crystal & space group & case & theory & remark & result \\
\hline
gaseous [(AlF3)2]⁺ & - & doublet, cation of: aluminium trifluoride dimer & ωB97X-D3(BJ) & - & zero-point energy EZP 0.478 eV; harmonic wavenumber of the lowest-frequency vibration 114 cm⁻¹; maximum harmonic vibrational wavenumber 1024 cm⁻¹ \\
SnS-type GeS monolayer & - & biaxially strained by +2%, initialized in a polar state and then relaxed & HSE06 on r2SCAN+rVV10 geometries & not checked against measurements & E_VBM(Γ) − E_vac (top side) -5.603 eV; E_CBM at wave vector 0.77 × ΓY w.r.t. the vacuum above the top surface -3.076 eV \\
amorphous In-Ga-Zn-O (In:Ga:Zn = 3:2:1) & - & In atom (neighbours O at 2.02, 2.07, 2.17, 2.22, 2.35 and 2.49 Å; nearest metal In at 3.09 Å; 2.64 Å from the defect) at interstitial H (charge +1; as a hydroxyl; nearest metals Ga at 2.4 Å, In at 2.6 Å, In at 2.9 Å, In at 2.9 Å and In at 3.1 Å) & DFT (r2SCAN) & such values missed their lab check, which had only other elements; a learned potential made the glass; includes a lasting rearrangement of the glass; the sign means little, as η is near 1 & QCC C_Q for In-115 366 MHz; EFG asymmetry parameter η 0.97 \\
Re–Pt pair (neutral atoms, isolated) & - & lowest state found, E(AB) − E(A) − E(B) & scalar-relativistic Hartree-Fock & not checked against measurements & pair interaction energy at an interatomic distance of 0.45 Å 7692.2 eV; pair interaction energy at an interatomic distance of 0.5 Å 5388.7 eV; pair interaction energy at an interatomic distance of 0.6 Å 2734.8 eV; pair interaction energy at an interatomic distance of 0.7 Å 1502.7 eV; pair interaction energy at an interatomic distance of 0.8 Å 862.0 eV; pair interaction energy at an interatomic distance of 0.9 Å 508.8 eV \\
Ni & Fm-3m, #225 & atomic sulfur adsorbed on the (111) surface, unreconstructed, with the A step (close-packed, with a square microfacet), on the vicinal (557) surface with terraces 12.0 Å wide, one S per 7.3 Å of step, with S at the step, bonded to 2 Ni of the step's foot, 2 Ni of the step's edge and 1 Ni of the terrace & r2SCAN+rVV10 on rescaled PBEsol geometries & not checked against measurements; a single point with large forces left, so relaxing it would change the energy & ΔE vs. lowest-energy terrace site -0.61 eV \\
4H-SiC & - & pair made of a B substitutional on C and O at an interstitial site, 4H polytype, charge 0, spin 1/2, on the hexagonal site of C, about Cs symmetry, nucleus: C with 4 Si at 1.88 to 1.91 Å, 2.92 Å from the atom with the most spin & PBEsol on HSE06 geometries & this charge is never the stable one & isotropic ¹³C hyperfine coupling constant 82.9 MHz; dipolar ¹³C hyperfine coupling constant T (A∥ = a_iso + 2T) 9.62 MHz; net unpaired spin inside the atomic Voronoi polyhedron 0.110 electrons \\
oxygen vacancy in amorphous In–Ga–Zn–O (In:Ga:Zn = 3:1:1) & - & structure 2, 168 atoms per cell, EF = EC, μ = ½E(O2) & DFT (r2SCAN) & a learned potential made the glass; not checked against measurements & ΔEf(min) + ΔEm(long-range) for charge state +2 2.54 eV \\
CH3 adsorbed on Co/Si-terminated CoSi2(110) & - & - & detailed balance with unit sticking on rev-vdW-DF2 & this method missed its lab check on binding energies & common logarithm of the desorption rate coefficient k_des in s⁻¹ at 200 °C -6.7; common logarithm of the desorption rate coefficient k_des in s⁻¹ at 300 °C -2.7; common logarithm of the desorption rate coefficient k_des in s⁻¹ at 400 °C 0.1 \\